amorphous InGaZnO4, O atom (bonded to 2 In and 2 Zn; 3.22 Å from the defect) at an O vacancy holding one H (charge -1; as H on metal; the missing O was bonded to 3 In and 1 Ga; nearest metals In at 1.6 Å, In at 1.8 Å, In at 2.2 Å, Zn at 3.5 Å and Ga at 3.6 Å) | r²SCAN (remark: not checked against measurements; a learned potential made the glass; metals trap two of the electrons, and in HSE06 such forms are almost never as stable as charge +1; without the cell's charged background, about 0.2 eV higher per unit of positive charge; with the core hole its sign may differ) | initial-state O 1s core-level binding energy shift relative to the O average in the defect-free film: 0.32 eV | defect-induced initial-state shift in the O 1s binding energy of the same atom: -0.05 eV